DFT results

- monoclinic CuMg11Y in C2/m: DFT (r2SCAN) electron count per formula unit in the interstitial region 4.32
- AgIn in Pmmn: DFT (r2SCAN) shear modulus of elasticity 10.1 GPa, Young modulus 28.8 GPa, Poisson's ratio (μ) 0.43, ρ_calc 8.99 g/cm³, bulk modulus B 66.2 GPa, universal anisotropy 7.3
- monoclinic V2Te3 in C2/m: r²SCAN+rVV10 elastic modulus c11 103 GPa, elastic modulus c12 35.1 GPa, elastic modulus c13 22.7 GPa, elastic modulus c22 109 GPa, elastic modulus c23 25.2 GPa, elastic modulus c33 122 GPa
- TiTaGe2Sb2 in P4mm: DFT (r2SCAN) average Bader volume per Ti atom 10.9 Å^3, average Bader volume per Ta atom 15.6 Å^3, average Bader volume per Ge atom 18.3 Å^3, average Bader volume per Sb atom 25.1 Å^3
- rhombohedral Mn3MgBr8 in R-3m: r²SCAN+U+rVV10 maximum spin moment within an atomic sphere 4.56 μB
- triclinic In3Ca8 in P-1: DFT (r2SCAN) number of electrons in occupied 5s states per In atom 1.6, occupied In 5s band center relative to the Fermi level -5.36 eV, number of electrons in occupied 5p states per In atom 4.0, occupied In 5p band center relative to the Fermi level -1.25 eV
- triclinic BaBi6O20As4 in P-1: r²SCAN shifted to the HSE06 gap principal refractive index at 589 nm (24° from b) 2.09, refractive index at 589 nm at 51° to the c axis 2.12, real part of the refractive index at 589 nm with the electric field 43° off the a axis 2.14
- tetragonal Sn2AlHf5 in I4/mcm: DFT (r2SCAN) Fermi-level DOS including spin-orbit effects 0.82 per eV per atom
- triclinic NbTi3Hf in P-1: DFT (r2SCAN) abs(CQ) for Nb 31.5 MHz, highest NQR transition frequency for Nb 5.10 MHz
- trigonal Ga6Hf10N in P-31m: DFT (r2SCAN) ε′(633 nm) 4.6, ε″(633 nm) 17
- Pt5ZnGe in P4/mmm: DFT (r2SCAN) distance between the nearest platinum and germanium atoms 2.53 angstrom, distance between the nearest platinum and zinc atoms 2.76 angstrom
- monoclinic C12H16Cl2N4Ni in P2_1/c: hybrid DFT (HSE06) theoretical band gap 4.32 eV